| formula | system | method | mean length of its Cu-Cu bonds to the surface (before the kick) [Å] | mean length of its Br-Cu bonds to the surface (before the kick) [Å] | Cu-Br bond length within the group (before the kick) [Å] | total Bader charge of the group (before the kick) [e] | Bader charge of the kicked Cu (before the kick) [e] | mean Bader charge of the Cu bonded to it (before the kick) [e] |
|---|---|---|---|---|---|---|---|---|
| initially bare Cu(111), then modified (added Br: 1.5 per nm²) | recoil ejection of CuBr from the surface, kick along the outward normal to the group CuBr as a whole with ligands that it shared with its neighbours, which has 9 Cu-Cu and 2 Br-Cu bonds to the surface and whose Cu lies 2.02 Å below the highest atom, 0.66 nm² cell at 0 K | r²SCAN | 2.54 | 2.50 | 2.52 | -0.34 | 0.10 | 0.02 |